According to DFT (PBEsol), trigonal CaZn2P2 [P-3m1] (+2% biaxial strain in the (0001) plane, other dimensions held) (remark: doubtful) has a mean electronic relative permittivity of 11.46 and a long-wavelength refractive index (mean over directions) of 3.385.